According to DFT (r2SCAN), Gd2W2O9 (P21/c) has a shear modulus of 59 GPa and a Young's modulus of 153 GPa. At the DFT (r2SCAN) level, Ca<sub>23</sub>Hf<sub>4</sub>MoO<sub>32</sub> (Cmmm) shows a shear modulus of 73 GPa and a Young's modulus of 180 GPa. At the r2SCAN+U level, NaV<sub>4</sub>O<sub>8</sub> (Cm) shows a shear modulus of 46 GPa and a Young's modulus of 120 GPa. According to DFT (r2SCAN), HgZn<sub>2</sub>Se<sub>3</sub> (Imm2) has a shear modulus of 23 GPa and a Young's modulus of 62 GPa.